DFT results

We ran r2SCANh on Mg2Cd4ZnSe7 (R3m) and found that its calculated widest band gap in the vicinity of the Fermi level is 1.974 eV and its calculated HOMO-LUMO gap is 1.974 eV.

When Si₁₁Ge (C2, #5) is calculated with DFT (PBEsol), the effective mass of electrons is 0.20 mₑ.

When a substitutional Y impurity at the Ti site (Y_Ti) in NiAs-type TiSe (P6₃/mmc, #194) (1 in 18) is calculated with r2SCAN meta-GGA, the lattice constant a is 3.459 Å, the length of lattice vector c is 6.785 Å, the doped-site bond distance d_avg, averaged over the 6 nearest neighbours is 2.745 Å and the atomic volume change ΔΩ/Ω0 is 2.471 %.

We ran r2SCAN meta-GGA on a neutral Co vacancy (V_Co) in a sheet of PtCoSe₄ (36-atom cell) and found that its separation of the outermost nuclei along the surface normal is 3.334 Å, its average outward relaxation of the first-neighbor shell around the defect is -0.160 Å and its displacement d_max of the most displaced host atom is 1.379 Å.